DFT results

- monoclinic HfPdSi [C2/m, monoclinic]: PET-OMAD-S (machine-learned potential) elastic Debye temperature θ_D 359.2 K
- rhombohedral BaRu2Cd [R-3m, rhombohedral]: r2SCAN V/N 26.2 Å^3/atom
- Y2CN2O2 [P-3m1], +2.25% shear strain between [11-20] and [1-100]: PBEsol ε(0) 11.4
- monoclinic Sr2RuHgO6 [C2/m, monoclinic]: r2SCAN V/N 13.9 Å^3/atom
- orthorhombic Al5Si [Cmmm, orthorhombic]: r2SCAN heat of formation 0.10 eV per atom
- cubic CaAgRhH6 [F-43m, cubic], ε_[001] = -0.75%, uniaxial: r2SCAN ρ_calc 4.965 g/cc, mean NN distance 1.835 angstrom, shortest Rh–neighbor distance in the first coordination shell 1.651 angstrom, first-shell Rh bond distance (max.) 1.652 angstrom, average strain perpendicular to the loading direction 0.225 %
- 2H-SnS2 [P-3m1], +2.4% shear strain between [0001] and [11-20]: HSE06+D3(BJ) calculated lowest direct bandgap 2.765 eV [observed: unstrained SnS2 (CdI2 type, P-3m1): smallest direct gap 2.88 eV (single crystal, forbidden direct transitions, optical absorption)]
- cubic MnZrF6 [Fm-3m]: PBEsol V/N 17.3 Å^3/atom